Calculated properties

## ZnNiSe2 (Pmm2)
r2SCAN meta-GGA results
average volume per atom: 21.6 Å^3/atom

## Ag<sub>2</sub>Mg<sub>7</sub>Cd<sub>4</sub>I<sub>18</sub>Br<sub>6</sub> (#149)
r2SCAN+rVV10 results
average volume per atom: 32.1 Å^3/atom

## BAsO<sub>3</sub> (#146)
r2SCAN+rVV10 results
bulk modulus B<sub>0</sub>: 36 GPa

## K<sub>2</sub>PtS<sub>2</sub> (#71)
r2SCAN+rVV10 results
theoretical band-gap energy: 1.49 eV

## MgHf3N4 (P63/mmc), wavelength: 633, thickness: 10
r2SCAN, for the best-conducting or the mean polarisation results
remark: above a zero of ε1 at 0.46 eV that is too damped to count
lowest plasmon resonance energy (max-conductivity or avg. polarization): 21.30 eV

## Ta3Nb3Sn2 (Pmm2)
r2SCAN meta-GGA results
net magnetization: 0.00 μB per atom

## Be<sub>2</sub>GeO<sub>4</sub> (#31)
r2SCAN meta-GGA results
average volume per atom: 9.3 Å^3/atom

## Ca<sub>3</sub>Y<sub>2</sub>C<sub>10</sub> (#12)
r2SCAN, for the best-conducting or the mean polarisation results
lowest plasmon resonance energy (max-conductivity or avg. polarization): 2.08 eV

## α-Fe<sub>2</sub>O<sub>3</sub>, gap: own, wavelength: 310, thickness: 200
r2SCAN+U with independent particles and r2SCAN+U's gap, at long wavelengths results
n(0) (IPA): 2.53
long-wavelength birefringence in the independent-particle approximation: 0.152
measured: refractive index 3.22 (hematite, at 589 nm), size of the birefringence 0.28 (haematite, at 589 nm)

## Hf2TaAl (Cmcm), (221) surface
r2SCAN meta-GGA results
vacuum work function: 4.25 eV

## HfSn<sub>3</sub>O<sub>8</sub> (#10)
r2SCAN meta-GGA results
net magnetization: 0.00 μB per atom

## phenakite (Be<sub>2</sub>SiO<sub>4</sub>), temperature: 300
r2SCAN meta-GGA results
lattice thermal conductivity along the most conductive direction at 300 K (BTE, r2SCAN): 85.17 W/m·K
average lattice thermal conductivity κ<sub>L</sub> at 300 K without isotope scattering (Boltzmann transport equation, r2SCAN): 63.83 W/m·K
four-phonon scattering rate of heat-carrying phonons normalized to their total rate at 300 K (Boltzmann equation, r2SCAN functional): 2.0 %
mean free path above which phonons carry half of the heat at 300 K (Boltzmann transport, r²SCAN): 172.0 nm
BTE-calculated LTC along the a axis at 300 K using r2SCAN: 52.35 W/m·K
lattice thermal conductivity along the b axis at 300 K (BTE, r2SCAN): 52.35 W/m·K

## CdZnSeS (R3m)
r2SCAN meta-GGA results
λ (r2SCAN, 0.1 holes/atom): 0.23
r2SCAN logarithmically averaged phonon energy ħω_log at a doping of 0.1 holes per atom: 7.4 meV
superconducting critical temperature T<sub>c</sub> at a hole doping of 0.1 per atom (anisotropic theory, r2SCAN): 0.0 K
r2SCAN-calculated critical temperature for superconductivity at a hole doping level of 0.1 per atom: 0.0 K

## Ca<sub>3</sub>Pb<sub>2</sub>Si<sub>3</sub>O<sub>11</sub> (#143)
r2SCAN meta-GGA results
crystal density: 4.76 g/cm^3
formation energy with respect to competing phases: 16 meV per atom
E<sub>coh</sub>: 5.85 eV per atom

## SrGaP (#62)
G₀W₀@r2SCAN results
onset energy of fast electron-initiated impact ionization (G0W0): 3.3 eV
onset of fast hole impact ionization (II) in one-shot GW: 3.9 eV
one-shot GW lifetime of electrons 15 eV above the bottom of the conduction band: 0.34 fs
theoretical G0W0 quasiparticle gap used in the ionisation rate calculation: 0.90 eV

## ordered LiSr<sub>0.5</sub>Ca<sub>0.5</sub>CuSiS<sub>4</sub> (#1)
r2SCAN meta-GGA results
remark: without LO-TO splitting
top zone-centre optical mode: 555 cm^-1

## Ti2AuN MAX phase
r2SCAN meta-GGA results
net magnetization: 0.00 μB per atom

## CaNiPb3 (Pm-3m)
r2SCAN meta-GGA results
net magnetization: 0.00 μB per atom

## VSO<sub>4</sub> (#63), temperature: 300
r2SCAN meta-GGA results
four-phonon scattering rate of heat-carrying phonons normalized to their total rate at 300 K (Boltzmann equation, r2SCAN functional): 9.5 %
mean free path above which phonons carry half of the heat at 300 K (Boltzmann transport, r²SCAN): 35.3 nm

## Cu<sub>2</sub>SbI<sub>2</sub> (#160)
HSE06+D3 results
average volume per atom: 27.8 Å^3/atom

## Co<sub>3</sub>Mn<sub>7</sub>O<sub>11</sub> (#4), temperature: 300
r2SCAN+U results
remark: without scattering by spins
phonon thermal conductivity κ<sub>ph</sub> in the direction where it is highest, from the Boltzmann equation with r2SCAN+U at 300 K: 2.89 W/m·K
average lattice thermal conductivity of the isotopically pure crystal at 300 K (BTE, r2SCAN+U): 2.22 W/m·K
lattice thermal conductivity along the a axis at 300 K from the Boltzmann transport equation with r2SCAN+U: 2.09 W/m·K
r2SCAN+U phonon thermal conductivity in the b direction at 300 K from the Boltzmann transport equation: 2.89 W/m·K
κ<sub>ph</sub> ∥ c (300 K, BTE, r2SCAN with Hubbard U): 1.67 W/m·K

## Ti<sub>3</sub>Nb<sub>3</sub>W<sub>2</sub>O<sub>16</sub> (#2)
optB86b-vdW results
heat of formation: -2.70 eV per atom

## Li<sub>17</sub>Mg<sub>5</sub>Pd<sub>7</sub>Ge<sub>7</sub>Te<sub>4</sub> (#160), wavelength: 633, thickness: 10
r2SCAN+rVV10, from the optical spectrum results
conduction-electron plasma energy: 3.57 eV

## ScSbO4 (P21/c)
r2SCAN, quasi-harmonic to first order results
r2SCAN-calculated average linear thermal expansivity at T = 300 K: 3.9 ppm/°C
r2SCAN average linear TEC in the range 300–1000 K: 5.3 ppm/°C
thermodynamic Gruneisen parameter γ<sub>th</sub> at T = 300 K from the r2SCAN meta-GGA: 0.86
α<sub>V</sub> B<sub>T</sub> (300 K, r²SCAN): 2.20 MPa/K